Computed values

## O2 Zr1 (P4₂/nmc), Ar interstitial defect
DD-RSH-CAM results
Ar–Zr nearest-neighbour bond length for charge +4: 2.45 angstrom
Ar–O nearest-neighbour bond length for charge +2: 2.36 angstrom
Ar–O nearest-neighbour bond length for charge 0: 2.41 angstrom
Ar–O nearest-neighbour bond length for charge -1: 2.41 angstrom